Task: estimate the SevenNet-l3i5 (machine-learned potential) result for Y6Al3O2 (I4/mmm) (on the lattice of Y6In3O2).
Answer: second-order elastic constant C44 8.73 GPa, Poisson's ratio (Voigt–Reuss–Hill average) 0.360, longitudinal wave velocity of the polycrystalline aggregate 4.467 km/s, vt (polycrystal) 2.090 km/s and θD from the mean sound velocity 238.5 K